CsAlSbI7 [Cm] by r²SCAN+rVV10 => net magnetic moment 0.0 μB per atom